First-principles data

Compound & Symmetry & Case & Theory & Result \\
\hline
ordered Mg0.5Zn0.5Se & Pmn21 & at 300 K & r2SCAN+rVV10 & 50% quantile of the κL-weighted phonon frequency distribution for a 100 nm grain size 64 cm^-1; 90% quantile of the κL-weighted phonon frequency distribution for a 100 nm grain size 116 cm^-1 \\
hafnium iron germanide (HfFe6Ge6) & P6/mmm & - & r²SCAN & F_vib(50 K) 35 meV per atom; F_vib(100 K) 32 meV per atom; F_vib(200 K) 17 meV per atom; F_vib(298 K) -9 meV per atom; F_vib(600 K) -132 meV per atom; F_vib(1000 K) -353 meV per atom \\
BiMn3(BO3)4 & C2 & at 300 K & r2SCAN+U & a-axis phonon thermal conductivity κph 4.7 W/m-K; κ_lat (b axis) 5.2 W/m-K; c-axis lattice thermal conductivity 3.0 W/m-K \\
chromium tin oxide (CrSnO2) & P63/mmc & - & r2SCAN+U & average phonon wavenumber 322 cm^-1; Debye temp. (from avg. phonon frequency) 618 K; largest gap in the vibrational density of states (VDOS) 0 cm^-1; ZPVE 59.9 meV per atom; mass-specific isochoric heat capacity at 298 K 0.393 kJ/(kg K) \\